Q: What does DFT (PBE) give for Mn₃B₃C (No. 194)?
A: The magnetic moment per atom is 0.74 μB per atom.

Task: estimate the PBE+U result for calcite-type nickel carbonate.
Answer: magnetic moment per atom 0.00 μB per atom

Q: What does DFT (r2SCAN) give for CaMnBi₂ (No. 129) (remark: not the ground state)?
A: The magnetic moment per atom is 1.04 μB per atom.

Q: What does DFT-LDA give for MnBi₂Te₄ (No. 166) ((0001)-plane biaxial strain: -1.5%)?
A: The magnetic moment per atom is 0.71 μB per atom.